VPd₃Ni₂SiGe₂ (Pm, No. 6) was studied in DFT (PBEsol), where its computed E_gap equals 0.00 eV.

In₂Al₂AsSb₃ (Pmm2, No. 25) (biaxially strained by +1.6% in the (100) plane) was studied in HSE06 hybrid DFT, where its computed E_gap equals 0.69 eV.